Computed values

[PBEsol] orthorhombic titanium orthosilicate (TiSiO4) (space group Cmmm), (100)-oriented surface, 6.2 Å thin film: mean distance to the nearest neighbour = 1.759 Å, distance between the film's outermost nuclei = 5.911 Å, shortest distance between two atoms = 1.658 Å